Computed values

## Hf<sub>2</sub>NbIn (P4/mmm), temperature: 300
PET-MAD, anharmonic (SCPH), on a structure that the potential relaxed and DFT didn't results
static frequency of the softest supercell mode at room temperature from SCPH with an MLIP: 28 cm-1
lowest static phonon frequency among unit-cell-doubling modes at room temperature from SCPH using a machine-learning interatomic potential: 52 cm-1
SCPH anharmonicity parameter σ at room temperature with quantum nuclear motion, using a machine-learning interatomic potential: 0.15
vibrational free energy at room temperature from SCPH with a machine-learned potential: -47.8 meV atom⁻¹
minimum T with no imaginary phonon modes (SCPH + MLIP): 0.0 K
σ^A (300 K, SCPH, MLIP, no zero-point motion): 0.15

## Sc<sub>2</sub>BiSe (P6<sub>3</sub>/mmc), temperature: 300
PET-OMAD, anharmonic (SCPH), on a structure that the potential relaxed and DFT didn't results
static frequency of the softest supercell mode at room temperature from SCPH with an MLIP: 36 cm-1
lowest static phonon frequency among unit-cell-doubling modes at room temperature from SCPH using a machine-learning interatomic potential: 36 cm-1
SCPH anharmonicity parameter σ at room temperature with quantum nuclear motion, using a machine-learning interatomic potential: 0.23
vibrational free energy at room temperature from SCPH with a machine-learned potential: -29.6 meV atom⁻¹
minimum T with no imaginary phonon modes (SCPH + MLIP): 0.0 K
σ^A (300 K, SCPH, MLIP, no zero-point motion): 0.22

## Sc<sub>3</sub>IrAg<sub>2</sub> (P-3m1), temperature: 300
PET-MAD, anharmonic (SCPH), on a structure that the potential relaxed and DFT didn't results
static frequency of the softest supercell mode at room temperature from SCPH with an MLIP: 30 cm-1
lowest static phonon frequency among unit-cell-doubling modes at room temperature from SCPH using a machine-learning interatomic potential: 53 cm-1
SCPH anharmonicity parameter σ at room temperature with quantum nuclear motion, using a machine-learning interatomic potential: 0.24
vibrational free energy at room temperature from SCPH with a machine-learned potential: -40.1 meV atom⁻¹
minimum T with no imaginary phonon modes (SCPH + MLIP): 0.0 K
σ^A (300 K, SCPH, MLIP, no zero-point motion): 0.24